First-principles data

Crystal & Symmetry & System & Functional & Remark & Defect formation enthalpy ΔH$_{f}$ [eV] \\
\hline
Fe$_{3}$CoPtNi$_{3}$ & Fmmm & neutral Fe on the Ni site (site 3 of 3), 32-atom supercell, referenced to the pure elements & PBEsol & - & 0.32 \\
RaThN$_{2}$ & P6$_{3}$/mmc & neutral Th on the Ra site, 32-atom supercell, referenced to the pure elements & mBEEF & doubtful: it includes the strain energy of another functional's geometry & -0.92 \\
Sr$_{5}$Cu$_{2}$O$_{8}$ & I4/mmm & neutral Sr vacancy (site 1 of 2), 45-atom supercell, referenced to the pure elements & PBEsol & - & 6.21 \\
ZrS$_{2}$Br$_{2}$ & - & neutral S vacancy (site 2 of 2) in a sheet, 30-atom supercell, referenced to the pure elements & HSE06 & - & 0.29 \\
Sc$_{3}$RhPd$_{2}$Ga$_{3}$ & P$\bar{6}$2m & neutral Pd vacancy, 27-atom supercell, referenced to the pure elements & r2SCAN & - & 2.22 \\
AlBAs$_{2}$ & R3m & neutral As on the Al site (site 2 of 2), 72-atom supercell, referenced to the pure elements & AM05 & doubtful: it includes the strain energy of another functional's geometry & 1.77 \\
Hf$_{10}$PtSb$_{5}$ & C2 & neutral Sb vacancy (next to 10 Hf), 32-atom supercell, referenced to the pure elements & r2SCAN & - & 4.12 \\
ordered ScTa$_{0.5}$Nb$_{0.5}$O$_{4}$ & C2 & neutral O vacancy (site 2 of 4), 24-atom supercell, referenced to the pure elements & HSE06 & - & 5.82 \\
MnAu$_{5}$Cu & P4/mmm & neutral Cu vacancy, 28-atom supercell, referenced to the pure elements & MACE-MPA-0 (machine-learned potential) & - & 0.49 \\
WMo2VSe8 & P3m1 & neutral Se interstitial, 36-atom cell, from the pure elements & rVV10 & doubtful: the cell, or its vacuum, may be too small for this result & 1.92 \\
W6IrCo & Pm-3 & neutral Co vacancy, 32-atom cell, from the pure elements & r2SCAN+rVV10 & - & 3.16 \\
KPbP & P6$_{3}$mc & neutral Pb vacancy, 24-atom supercell, referenced to the pure elements & PBEsol & - & 2.53 \\